Simulation summary

When AgIn5O8 in F-43m, cubic is calculated with DFT-r2SCAN, the electrons per atom (filled shells, Ag 4d) is 9.6, the band centre from the Fermi level (filled shells, Ag 4d) is -1.35 eV, the electrons per atom (filled shells, In 5s) is 0.6, the band centre from the Fermi level (filled shells, In 5s) is -5.98 eV, the electrons per atom (filled shells, In 5p) is 0.7 and the band centre from the Fermi level (filled shells, In 5p) is -4.28 eV.